| crystal | space group | theory | result |
|---|---|---|---|
| RhLaAs | I41md, #109 | r2SCAN | number of electrons in occupied 4s states per As atom 1.5; centre of gravity of the occupied As 4s states with respect to the Fermi energy -11.19 eV; number of electrons in occupied 4p states per As atom 3.6; centre of gravity of the occupied As 4p states with respect to the Fermi energy -3.35 eV |
| V3TeI4Cl3 | Cm, #8 | r2SCAN+U+rVV10 | number of electrons in occupied 3d states per V atom 3.6; band center ε_3d − E_VBM of occupied V states -1.91 eV; number of electrons in occupied 5s states per Te atom 1.9; band center ε_5s − E_VBM of occupied Te states -10.69 eV; number of electrons in occupied 5p states per Te atom 4.3; band center ε_5p − E_VBM of occupied Te states -2.12 eV |
| C10H6Cl4CuI2N2 | C2/m | r2SCAN+rVV10 | number of electrons in occupied 3d states per Cu atom 9.3; band center ε_3d − E_VBM of occupied Cu states -2.04 eV; number of electrons in occupied 2p states per C atom 2.7; band center ε_2p − E_VBM of occupied C states -5.34 eV; number of electrons in occupied 2p states per N atom 3.4; band center ε_2p − E_VBM of occupied N states -5.05 eV |
| RePa3Cs2O12 | R-3m, #166 | r2SCAN | number of electrons in occupied 5p states per Cs atom 6.0; band center ε_5p − E_VBM of occupied Cs states -6.98 eV; number of electrons in occupied 6d states per Pa atom 1.6; band center ε_6d − E_VBM of occupied Pa states -2.85 eV; number of electrons in occupied 5f states per Pa atom 1.5; band center ε_5f − E_VBM of occupied Pa states -1.65 eV |
| WO(P2O7) | P21/c | r2SCAN | number of electrons in occupied 5d states per W atom 3.1; band center ε_5d − E_VBM of occupied W states -4.63 eV; number of electrons in occupied 3p states per P atom 1.1; band center ε_3p − E_VBM of occupied P states -5.57 eV; number of electrons in occupied 2p states per O atom 4.9; band center ε_2p − E_VBM of occupied O states -3.09 eV |
| In3Ti3Hf | P63/m, #176 | r2SCAN | number of electrons in occupied 5d states per Hf atom 3.2; centre of gravity of the occupied Hf 5d states with respect to the Fermi energy -1.92 eV; number of electrons in occupied 3d states per Ti atom 2.9; centre of gravity of the occupied Ti 3d states with respect to the Fermi energy -1.21 eV; number of electrons in occupied 5s states per In atom 1.1; centre of gravity of the occupied In 5s states with respect to the Fermi energy -6.18 eV |
| Al4AuAg3Y2 | P-4m2, #115 | r2SCAN | number of electrons in occupied 3p states per Al atom 2.5; centre of gravity of the occupied Al 3p states with respect to the Fermi energy -2.91 eV |
| ScRuAl | I4mm | r2SCAN | number of electrons in occupied 3d states per Sc atom 1.8; centre of gravity of the occupied Sc 3d states with respect to the Fermi energy -2.25 eV; number of electrons in occupied 4d states per Ru atom 7.6; centre of gravity of the occupied Ru 4d states with respect to the Fermi energy -2.51 eV; number of electrons in occupied 3p states per Al atom 2.2; centre of gravity of the occupied Al 3p states with respect to the Fermi energy -3.15 eV |
| HfScSr2As4 | P2/m, #10 | r2SCAN+rVV10 | number of electrons in occupied 3d states per Sc atom 1.7; number of electrons in occupied 5d states per Hf atom 2.7; number of electrons in occupied 4s states per As atom 1.7; centre of gravity of the occupied As 4s states with respect to the Fermi energy -9.83 eV; number of electrons in occupied 4p states per As atom 4.3; centre of gravity of the occupied As 4p states with respect to the Fermi energy -1.72 eV |
| PdY2BaO5 | P4/mbm, #127 | r2SCAN | number of electrons in occupied 5p states per Ba atom 5.9; band center ε_5p − E_VBM of occupied Ba states -11.47 eV; number of electrons in occupied 4d states per Y atom 1.2; band center ε_4d − E_VBM of occupied Y states -3.01 eV; number of electrons in occupied 4d states per Pd atom 8.6; band center ε_4d − E_VBM of occupied Pd states -2.46 eV |
| C13H13FN2OS | P-1, #2 | r2SCAN+rVV10 | number of electrons in occupied 2p states per C atom 2.7; band center ε_2p − E_VBM of occupied C states -5.10 eV; number of electrons in occupied 1s states per H atom 0.6; band center ε_1s − E_VBM of occupied H states -5.67 eV; number of electrons in occupied 2p states per O atom 4.6; band center ε_2p − E_VBM of occupied O states -3.19 eV |
| ScFrO2 | Pna21, #33 | r2SCAN | number of electrons in occupied 3d states per Sc atom 1.3; band center ε_3d − E_VBM of occupied Sc states -1.41 eV; number of electrons in occupied 2p states per O atom 5.1; band center ε_2p − E_VBM of occupied O states -1.07 eV |
| SnAu10Ba | Pmmm, #47 | r2SCAN | number of electrons in occupied 5p states per Ba atom 6.0; centre of gravity of the occupied Ba 5p states with respect to the Fermi energy -13.74 eV; number of electrons in occupied 5d states per Au atom 9.8; centre of gravity of the occupied Au 5d states with respect to the Fermi energy -4.40 eV; number of electrons in occupied 5s states per Sn atom 1.9; centre of gravity of the occupied Sn 5s states with respect to the Fermi energy -6.64 eV |
| NbZr2 | C2/m, #12 | r2SCAN | number of electrons in occupied 4d states per Zr atom 3.0; centre of gravity of the occupied Zr 4d states with respect to the Fermi energy -1.41 eV; number of electrons in occupied 4d states per Nb atom 4.4; centre of gravity of the occupied Nb 4d states with respect to the Fermi energy -1.36 eV |
| In3Cu2PtSc3 | P-62m, #189 | r2SCAN | number of electrons in occupied 3d states per Sc atom 1.8; centre of gravity of the occupied Sc 3d states with respect to the Fermi energy -1.76 eV; number of electrons in occupied 5d states per Pt atom 9.0; centre of gravity of the occupied Pt 5d states with respect to the Fermi energy -3.60 eV; number of electrons in occupied 3d states per Cu atom 9.7; centre of gravity of the occupied Cu 3d states with respect to the Fermi energy -3.25 eV |
| RhFeSb4 | P-1, #2 | r2SCAN | number of electrons in occupied 5p states per Sb atom 3.3; centre of gravity of the occupied Sb 5p states with respect to the Fermi energy -3.26 eV |
| Gd4Ba3O9 | R32, #155 | r2SCAN | number of electrons in occupied 5p states per Ba atom 5.9; band center ε_5p − E_VBM of occupied Ba states -11.07 eV; number of electrons in occupied 5d states per Gd atom 1.3; band center ε_5d − E_VBM of occupied Gd states -1.93 eV; number of electrons in occupied 4f states per Gd atom 7.1; band center ε_4f − E_VBM of occupied Gd states -1.89 eV |
| InTa4GeC2 | P-6m2, #187 | r2SCAN | number of electrons in occupied 4s states per Ge atom 1.3; centre of gravity of the occupied Ge 4s states with respect to the Fermi energy -9.39 eV; number of electrons in occupied 4p states per Ge atom 2.9; centre of gravity of the occupied Ge 4p states with respect to the Fermi energy -3.65 eV; number of electrons in occupied 2p states per C atom 3.3; centre of gravity of the occupied C 2p states with respect to the Fermi energy -5.29 eV |
| BiAu5Ba6 | Immm, #71 | r2SCAN | number of electrons in occupied 6p states per Bi atom 4.8; centre of gravity of the occupied Bi 6p states with respect to the Fermi energy -1.74 eV |
| IrY2Si2 | P4/mbm, #127 | r2SCAN | number of electrons in occupied 4d states per Y atom 2.2; centre of gravity of the occupied Y 4d states with respect to the Fermi energy -2.33 eV; number of electrons in occupied 5d states per Ir atom 8.0; centre of gravity of the occupied Ir 5d states with respect to the Fermi energy -2.67 eV; number of electrons in occupied 3p states per Si atom 2.9; centre of gravity of the occupied Si 3p states with respect to the Fermi energy -3.05 eV |
| Pd3IrSr2Sb4 | P-4m2, #115 | r2SCAN | number of electrons in occupied 5p states per Sb atom 3.6; centre of gravity of the occupied Sb 5p states with respect to the Fermi energy -3.60 eV |
| ZnAgCsCl4 | P21/m, #11 | r2SCAN+rVV10 | number of electrons in occupied 5p states per Cs atom 6.0; band center ε_5p − E_VBM of occupied Cs states -6.94 eV; number of electrons in occupied 4d states per Ag atom 9.9; band center ε_4d − E_VBM of occupied Ag states -1.50 eV; number of electrons in occupied 3d states per Zn atom 10; band center ε_3d − E_VBM of occupied Zn states -5.77 eV |
| SnAu2CaS4 | I222, #23 | r2SCAN+rVV10 | number of electrons in occupied 5d states per Au atom 9.6; band center ε_5d − E_VBM of occupied Au states -3.12 eV; number of electrons in occupied 5s states per Sn atom 1.2; band center ε_5s − E_VBM of occupied Sn states -8.81 eV; number of electrons in occupied 5p states per Sn atom 2.0; number of electrons in occupied 3p states per S atom 4.8 |
| C10H18O3 | P-1, #2 | r2SCAN+rVV10 | number of electrons in occupied 2p states per C atom 2.9; band center ε_2p − E_VBM of occupied C states -3.52 eV; number of electrons in occupied 1s states per H atom 0.7; band center ε_1s − E_VBM of occupied H states -4.48 eV; number of electrons in occupied 2p states per O atom 4.7; band center ε_2p − E_VBM of occupied O states -3.30 eV |